1. Cs2VF4 [I4/mmm], (100) surface, 6.3 Å film: PET-OMat-S (machine-learned potential) (remark: not the ground state) surface formation energy 0.4 J/m^2
2. TiNi₂Sn intermetallic [Fm3̄m], (110) surface plane, 8.5 Å slab: DFT (PBEsol) vacuum work function 4.4 eV
3. rhombohedral perovskite LaCuO₃, Ca_La defect, 1-in-8 replacement: vdW-DF3-opt2 D(E) averaged from about 0.4 eV below to about 0.4 eV above EF 0.239 states/eV per atom
4. yttrium iron fluoride (YFeF₆) [C2/m], 2D sheet, layer count 2: DFT (r2SCAN) maximum local spin moment 4.128 μB
5. Ge3Si5 [I-42m], neutral Ge-on-Si antisite (next to 3 Ge and 1 Si), 64-atom cell: DFT (r2SCAN) mean outward relaxation of the nearest neighbours around the defect 0.038 Å, largest atomic shift in the host crystal 0.038 Å
6. PdAu2Al6 [Immm], (001) surface, 19.0 Å film: DFT (PBEsol) D(E) averaged from about 0.2 eV below to about 0.2 eV above EF 0.414 states/eV per atom
7. strontium gold rhodium germanide (Sr₃Au₂Rh₂Ge₄) [C2/m], Ag_Rh defect, 1-in-6 replacement: DFT (r2SCAN) D(E) averaged from about 0.4 eV below to about 0.4 eV above EF 0.458 states/eV per atom
8. V₉Ir intermetallic [C2/m], (010) surface plane, 4.2 Å slab: hybrid DFT (HSE06) computed bandgap energy 0.0 eV
9. Si2GeSn [P2/m], (100) surface, 6.7 Å film, hydrogen-capped: HISS+SOC computed bandgap energy 1.2 eV
10. Ta₂WMn intermetallic [Pmma]: DFT (r2SCAN) computed bandgap energy 0.0 eV
11. As4 Sc5 Se1(110) surface [I4/m], 12.1 Å slab: DFT (r2SCAN) vacuum work function 3.8 eV
12. SrYF5 [C2/c], Ti substituting for Y, 1 in 4: hybrid DFT (HSE06) computed maximum gap around the Fermi energy 3.866 eV, computed E_LUMO − E_HOMO 3.836 eV, net magnetic moment of the simulation cell (spin only) 1 μB, maximum local spin moment 0.828 μB
13. MgZrPd₂ intermetallic [P4/mmm], (110) surface plane, 9.1 Å slab: DFT (PBEsol) D(E) averaged from about 0.2 eV below to about 0.2 eV above EF 0.631 states/eV per atom
14. Mg₂RhAu intermetallic [P4/mmm]: DFT (PBEsol) E_f -0.5 eV/atom
15. hafnium platinum nickel silicide (Hf₂PtNiSi₂) [R3m], (112̄0) surface plane, 10.4 Å slab: r2SCAN+rVV10 surface formation energy 2.6 J/m^2
16. Au₇Zn₂Ga₂ intermetallic [Imm2], (010) surface plane, 18.5 Å slab: DFT (r2SCAN) average nearest-neighbor distance 2.651 Å, vertical distance between the film's topmost and bottommost nuclei 17.18 Å, minimum distance between any two atoms 2.605 Å